Calculated properties

Compound, Symmetry, Case, Method, Result
Y5Ir3, P63/mcm, -, r²SCAN, calculated band gap 0.0 eV
BiScO₂ (bismuth scandium oxide), P6₃/mmc, face: (0 0 1), "a learned potential, on slabs that it relaxed and DFT didn't", "weighted surface energy ⟨γ⟩ from the Wulff construction (slabs optimised with an ML potential, not with DFT) 0.93 J m⁻²; relative area of the predominant {hkl} family on the equilibrium crystal shape (ECS), from MLIP-optimized slabs without DFT reoptimization 45 %; flatness of the Wulff construction from slabs optimized with a machine-learned interatomic potential and not with DFT 1.06; Wulff shape elongation (MLIP-relaxed slabs, no DFT relaxation) 1; sphericity Ψ of the Wulff construction from slabs optimized with a machine-learned interatomic potential and not with DFT 0.94; area fraction of {001} facets in the Wulff shape (MLIP-relaxed slabs, no DFT relaxation) 11.6 %"